* Ta3Mn8Hg (space group P3m1): GGA-PBEsol electronic DOS in a window of about ±0.4 eV centered on the Fermi energy 1.181 states/eV per atom, spin polarisation of the electronic states near the Fermi level 1.95 %, largest atomic spin magnetic moment 0.719 μ_B